- Cd₂Zn₃Se₂Te₃ in R3m: r2SCAN meta-GGA formation energy from the elements -0.62 eV per atom